Calculated properties

Crystal, Symmetry, Method, Remark, Wavenumber of the lowest-lying optical phonon at the Brillouin zone centre (negative if imaginary) [cm-1]
Nb2CrRu, P4/mmm, GGA-PBEsol, -, 128.1
La2RhGa intermetallic, P2_1/m, PET-OMAD-S (machine-learned potential), -, 48.64
HfTi2N, Cmmm, GGA-PBEsol, -, 151.3
TaCu2Al, P4mm, GGA-PBEsol, -, 122.8
Zn4Al3 intermetallic, P6_3/m, GGA-PBEsol, -, 51.00
Ru4FeIr4 intermetallic, I4/mmm, r²SCAN, doubtful, 118.7
LaPd2GeSb, P4/nmm, GGA-PBEsol, -, 40.48
MnIr5 intermetallic, Cmmm, GGA-PBEsol, -, 123.1
Nb4InC2Se, P-6m2, PET-OMAD-S (machine-learned potential), -, 74.20
TiNbMoCo intermetallic, Imm2, GGA-PBEsol, -, 139.6
Cs2AgAuCl2Br4, I4/mmm, GGA-PBEsol, -, 20.76
CaZnPH, P6_3mc, PET-OMAD-S (machine-learned potential), -, 90.59
K2RuCl4Br2, I4/mmm, GGA-PBEsol, -, -27.76
TiVC, R3m, PET-OMAD-S (machine-learned potential), -, 271.8
HfZrBi intermetallic, I4mm, GGA-PBEsol, -, 119.5
WIr8 intermetallic, I4/mmm, GGA-PBEsol, -, 110.1
CoNi2Zn intermetallic, P4/mmm, PET-OMat-S (machine-learned potential), -, 139.6
Co3Pd intermetallic, P6_3/mmc, MEAM (force field), -, 141.1
Mn3Ga4, R-3m, GGA-PBEsol, -, 97.96
Pt4Pd3 intermetallic, Immm, EAM (force field), -, 49.02
La2CuSi2, C2/m, PET-OMAD-S (machine-learned potential), -, 82.59
barium calcium arsenide (BaCaAs2), P-6m2, GGA-PBEsol, -, 98.51
ZrW4Mo5, P4/mmm, EAM (force field), -, 55.80
Ag3Cu7 intermetallic, P4mm, GGA-PBEsol, -, 51.38
MnFe3PtPd intermetallic, Pmm2, PET-OMat-S (machine-learned potential), -, 78.02
BaY2O2, I4/mmm, GGA-PBEsol, -, 34.17
MgCd3SSe3, Cm, GGA-PBEsol, -, 36.32
AuBiAs, P213, PET-MAD-S 1.6 (machine-learned potential), -, 39.39
Ta3Nb2Fe intermetallic, Cmmm, GGA-PBEsol, -, 102.6
Ca3Mg4Y2, P-3m1, GGA-PBEsol, -, 73.98
scandium molybdenum silicide (Sc2MoSi2), P4/mbm, GGA-PBEsol, -, 125.4
lanthanum iridium germanide (LaIrGe), P6_3/mmc, GGA-PBEsol, -, 62.66